First-principles data

Crystal, Symmetry, Theory, Result
Ag₂CuTaTe₄, "P-42m, tetragonal", HSEsol, optical permittivity ε_opt 6.69; frequency of the softest optical mode at the Brillouin-zone center 41 1/cm; highest zone-centre phonon wavenumber with the longitudinal-optical (LO) correction 221 1/cm
MgZn₂S₃, "Cmc2₁, orthorhombic", HSEsol, optical permittivity ε_opt 4.67; frequency of the softest optical mode at the Brillouin-zone center 74 1/cm; highest zone-centre phonon wavenumber with the longitudinal-optical (LO) correction 400 1/cm
wurtzite magnesium telluride, -, HSE06, optical permittivity ε_opt 4.97; frequency of the softest optical mode at the Brillouin-zone center 41 1/cm; highest zone-centre phonon wavenumber with the longitudinal-optical (LO) correction 287 1/cm
NaLuO₂, "R-3m, rhombohedral", r2SCANh, optical permittivity ε_opt 3.29; frequency of the softest optical mode at the Brillouin-zone center 137 1/cm; highest zone-centre phonon wavenumber with the longitudinal-optical (LO) correction 566 1/cm
Y₃GaO₆, "Cmc2₁, orthorhombic", r2SCAN0, optical permittivity ε_opt 3.50; frequency of the softest optical mode at the Brillouin-zone center 97 1/cm; highest zone-centre phonon wavenumber with the longitudinal-optical (LO) correction 721 1/cm
scheelite-type neodymium arsenate, -, r2SCAN, optical permittivity ε_opt 3.70; frequency of the softest optical mode at the Brillouin-zone center 120 1/cm; highest zone-centre phonon wavenumber with the longitudinal-optical (LO) correction 890 1/cm; average polar-mode frequency ⟨ω⟩ 189 1/cm
BiRuTe, "P2₁/c, monoclinic", r2SCAN, optical permittivity ε_opt 24.97
ZnSn(BO₃)₂, "R-3, rhombohedral", r2SCANh, optical permittivity ε_opt 3.34; frequency of the softest optical mode at the Brillouin-zone center 170 1/cm; highest zone-centre phonon wavenumber with the longitudinal-optical (LO) correction 1423 1/cm
InAlN₂, "Pna2₁, orthorhombic", r2SCAN, optical permittivity ε_opt 5.49; frequency of the softest optical mode at the Brillouin-zone center 110 1/cm; highest zone-centre phonon wavenumber with the longitudinal-optical (LO) correction 801 1/cm; average polar-mode frequency ⟨ω⟩ 426 1/cm
CaY2O4, Pnma, PBE0, optical permittivity ε_opt 3.69; frequency of the softest optical mode at the Brillouin-zone center 60 1/cm; highest zone-centre phonon wavenumber with the longitudinal-optical (LO) correction 668 1/cm
LiSiBO4, I-4, HSE06, optical permittivity ε_opt 2.56; frequency of the softest optical mode at the Brillouin-zone center 271 1/cm; highest zone-centre phonon wavenumber with the longitudinal-optical (LO) correction 1198 1/cm
Sr₆CdSn(BO₃)₆, "R-3, rhombohedral", r2SCANh, optical permittivity ε_opt 2.99; frequency of the softest optical mode at the Brillouin-zone center 85 1/cm; highest zone-centre phonon wavenumber with the longitudinal-optical (LO) correction 1386 1/cm